the gas-phase dissociative electron attachment e⁻ + Al(CH2SiMe3)Cl2 → AlCl2 + CH2SiMe3⁻ / CCSD(T)//ωB97X-D3(BJ) (remark: not checked against measurements) / reaction threshold energy from thermochemistry at 0 K: 2.75 eV